First-principles data

SrNi2Ge2 (I4/mmm), same cell size and shape as LaNi2Ge2 / vdW-DF-cx / density of states within about 0.2 eV of the Fermi level: 0.648 states/eV per atom
Al2B2N3Sb (P3m1) / GGA-PBEsol / density of states within about 0.2 eV of the Fermi level: 0.201 states/eV per atom
CoAg2Cu (Ama2), uniaxial strain ∥ [010]: -1% / GGA-PBE / density of states within about 0.2 eV of the Fermi level: 0.726 states/eV per atom / spin polarisation near the Fermi level: -57.60 % / largest spin moment on one atom: 1.573 μB
B2NSb (P-6m2), same cell size and shape as B2NAs / GGA-PBE / density of states within about 0.2 eV of the Fermi level: 0.085 states/eV per atom
Sn3Ge (P-4m2), under biaxial strain of -2.4% in the (001) plane / GGA-PBE / density of states within about 0.2 eV of the Fermi level: 0.091 states/eV per atom / energy relative to the unstrained cell: 8.215 meV/atom / mean in-plane stress, positive in tension: -1.680 GPa
Li2Au (I4/mcm) / PBE+D3(BJ) / density of states within about 0.2 eV of the Fermi level: 0.292 states/eV per atom
bcc iron, uniaxial strain ∥ [001]: -2.4% / GGA-PBE / density of states within about 0.2 eV of the Fermi level: 0.934 states/eV per atom / mean Fermi velocity: 4.240 10⁵ m/s / spin polarisation near the Fermi level: 44.32 % / largest spin moment on one atom: 2.126 μB; vs measured: unstrained Fe (α, Im-3m): ordered moment 2.175 μB (for Fe, 300 K, spin moment)
AlB2-type titanium diboride (P6/mmm), -3% (11-20) biaxial strain, out-of-plane dimension fixed / r2SCAN meta-GGA / density of states within about 0.2 eV of the Fermi level: 0.112 states/eV per atom / energy relative to the unstrained cell: 35.42 meV/atom / mean in-plane stress, positive in tension: -23.32 GPa
MnAuP (P-62m) / MS2 / density of states within about 0.2 eV of the Fermi level: 0.592 states/eV per atom / spin polarisation near the Fermi level: -25.84 % / largest spin moment on one atom: 3.994 μB
GdPtHgCd (F-43m) / GGA-PBEsol / density of states within about 0.2 eV of the Fermi level: 0.599 states/eV per atom / mean Fermi velocity: 6.630 10⁵ m/s / spin polarisation near the Fermi level: -1.66 % / largest spin moment on one atom: 6.977 μB
Ti2TaCo3 (P4/mmm), on the lattice of Ti2TaRu3 / DFT-LDA / density of states within about 0.2 eV of the Fermi level: 1.356 states/eV per atom
L12 NiAu3 / GGA-PBE (remark: doubtful) / density of states within about 0.2 eV of the Fermi level: 0.639 states/eV per atom / mean Fermi velocity: 4.984 10⁵ m/s
TaTiN2 (Imm2) / GGA-PBEsol / density of states within about 0.2 eV of the Fermi level: 0.676 states/eV per atom / mean Fermi velocity: 2.495 10⁵ m/s
PtNiGeSi (Pmn2_1) / GGA-PBE / density of states within about 0.2 eV of the Fermi level: 0.307 states/eV per atom
RuIr (R-3m) / GGA-PBEsol / density of states within about 0.2 eV of the Fermi level: 0.887 states/eV per atom / mean Fermi velocity: 7.055 10⁵ m/s / Drude plasma energy (mean over directions): 9.883 eV / Drude plasma energy (in the basal plane): 10.05 eV / Drude plasma energy (along c): 9.529 eV / resistivity times mean free path, ρλ (mean over directions): 4.045 10⁻¹⁶ Ω m²
Ga2NAs (P3m1) / GGA-PBE / density of states within about 0.2 eV of the Fermi level: 0.134 states/eV per atom
Cu2AgAl (Fm-3m), same cell size and shape as Cu2NiAl / GGA-PBEsol / density of states within about 0.2 eV of the Fermi level: 0.238 states/eV per atom / mean Fermi velocity: 13.02 10⁵ m/s
SrCaCu2Sb2 (P-3m1), uniaxial strain ∥ [0001]: +2% / GGA-PBE (remark: doubtful) / density of states within about 0.2 eV of the Fermi level: 0.090 states/eV per atom
TiV2 (Fd-3m), same cell size and shape as HfV2 / r2SCAN meta-GGA / density of states within about 0.2 eV of the Fermi level: 1.612 states/eV per atom / spin polarisation near the Fermi level: -39.58 % / largest spin moment on one atom: 1.012 μB
NbTiSiGe (Pmmm), pressurized to 5 GPa / optB88-vdW / density of states within about 0.2 eV of the Fermi level: 0.590 states/eV per atom / mean Fermi velocity: 4.761 10⁵ m/s
lanthanum hexaboride (Pm-3m) / r2SCAN meta-GGA / density of states within about 0.2 eV of the Fermi level: 0.125 states/eV per atom / shear modulus (Hill average): 140.6 GPa / Young's modulus (Hill average): 334.7 GPa / elastic constant C11: 493.3 GPa / elastic constant C12: 23.47 GPa / elastic constant C44: 98.36 GPa; vs measured: Young's modulus 393 GPa, C11 453.3 GPa (single crystal, 300 K, sound velocity), C12 18.2 GPa (single crystal, 300 K, sound velocity), C44 90.1 GPa (single crystal, 300 K, sound velocity)
NiAs-type MoN (P63/mmc) / GGA-PBE / density of states within about 0.2 eV of the Fermi level: 0.469 states/eV per atom / mean Fermi velocity: 7.046 10⁵ m/s
Ta2TiVSi4 (P2/m) / GGA-PBEsol / density of states within about 0.2 eV of the Fermi level: 0.683 states/eV per atom
TlBi (Pm-3m), at 1.5 GPa / revPBE+D3(BJ) / density of states within about 0.2 eV of the Fermi level: 0.539 states/eV per atom / mean Fermi velocity: 11.79 10⁵ m/s